Formula & Symmetry & Case & Theory & Remark & Result \\
\hline
Mo6Ag & Fmmm & (010) surface, 10.9 Å film & AM05 & doubtful: it includes the strain energy of another functional's geometry & γ_surf 2.78 J m-2 \\
Ta₈Pd & - & film with its surfaces parallel to the (100) planes, ca. 10 Å thick, outermost tantalum exchanged for vanadium & r2SCAN & doubtful & work function 3.55 eV \\